OsO2Br2 in Fmmm by rev-vdW-DF2 (remark: doubtful: it relaxed to a cell whose proportions differ from the given one's by over 8%) => mean density of states in a window of roughly ±0.4 eV centred on E_F 0.700 states/eV per atom
Co₈Rh in I4/mmm by DFT (PBEsol) => magnetic moment per atom 1.53 μB/atom
Hf₂Se, (0001)-oriented film, with a thickness of about 12 Å by DFT (PBEsol) => WF 4.29 eV
CuScSe₂ in P3m1, (11-20) slab, 15.5-Å-thick slab by HSE06 hybrid DFT => γ_surf 0.53 J/m²
Ag2Te2Se in C2/m by DFT (PBEsol) => frequency of the lowest Γ-point optical mode (negative values denote imaginary frequencies) 45.59 cm^-1
SiSn in Pmna by r2SCAN meta-GGA => lattice constant a 4.191 angstrom, cell length b 8.550 angstrom, unit-cell parameter c 5.949 angstrom
Al₂ScSi₂ in P-3m1, substitutional manganese impurity at the scandium site, 11.1% Mn doping by DFT (PBEsol) => mean density of states in a window of roughly ±0.4 eV centred on E_F 0.337 states/eV per atom, spin polarization ratio near the Fermi energy -3.71 %, net spin magnetization integrated over the cell 4.243 μB, maximum atom-resolved spin moment 3.773 μB
Np2Pd2In in P4/mbm, Cd substituting for In, 1 in 6 by DFT (PBEsol) (remark: not the ground state) => lattice constant a 7.496 angstrom, unit-cell parameter c 3.777 angstrom, avg. dopant–NN distance (4 neighbors) 2.927 angstrom, atomic volume change ΔΩ/Ω_0 -0.115 %
AlGa₃In₄Se₈ in P-42m, neutral gallium vacancy (site 3 of 3), 32-atom cell, chemical potentials of the pure elements by r2SCAN meta-GGA => formation energy 3.37 eV
Ba3Ga2Ge2 in Immm, Sn substituting for Ga, 1 in 10 by r2SCAN meta-GGA => mean density of states in a window of roughly ±0.4 eV centred on E_F 0.372 states/eV per atom
Cd4SnSe5 in I4/mmm by PET-MAD-S 1.6 (machine-learned potential) => second-order elastic constant C44 25.18 GPa, Poisson's ratio (Voigt–Reuss–Hill average) 0.294, speed of sound (longitudinal, polycrystalline) 3.821 km s⁻¹, v_t (polycrystal) 2.063 km s⁻¹, θ_D from elastic constants 238.6 K
ZrSiO₄ in I4₁/amd by DD-RSH-CAM => calculated largest E_g near the Fermi energy 8.181 eV, calculated energy gap between occupied and unoccupied states 8.181 eV; vs experimental value: band gap = 6.5 eV (body-centred tetragonal, approximate)
Ni₂DySi₂ in I4/mmm, (100) slab, 3.9-Å-thick slab by DFT (PBEsol) => magnetic moment per atom 0.95 μB/atom
Tl₃Sr in Pm-3m, (111) slab, 16.9-Å-thick slab by r2SCAN meta-GGA (remark: doubtful: the cells may differ in a second way, such as a distortion that only some of them made, so their differences needn't come from the stated change) => mean density of states in a window of roughly ±0.2 eV centred on E_F 0.616 states/eV per atom
AgY₅Se₃S in Cm by PET-MAD-S 1.6 (machine-learned potential) => mean atomic volume 24.0 Å^3/atom
Ga₈PAs₆Sb in Pm, substitutional tin impurity at the arsenic site (site 6 of 6), 1/12 substitution by SevenNet-0 (machine-learned potential) => substitution energy E_sub 1.01 eV